[LAK on r2SCAN geometries] a-InGaZnO4 at a low density of 5.53 g/cm³, Ga atom (bonded to 6 O at 1.85 to 2.31 Å), non-defective cell, melt-quench realization 7 (remark: such values missed their lab check; a learned potential made the glass; the sign means little, as η is near 1): nuclear quadrupole coupling constant C_Q of ⁷¹Ga = 30.4 MHz